{"compound": "Si(100)-(2×1), with one NH2 and one H on each dimer, and every NH2 on the same side of the row", "system": "I atom (bonded to Si) of intact adsorbed SiH2I2, coverage 0.85 per nm²", "method": "r²SCAN on r²SCAN+rVV10 geometries", "remark": "at best metastable, as a reacted form is lower", "Bader charge of I (ground state) [e]": -0.55, "Bader charge of I (with the core hole, counting its charge) [e]": 0.10, "adsorbate's gain of Bader electrons with the core hole (which overstates the charge transfer)": 0.17}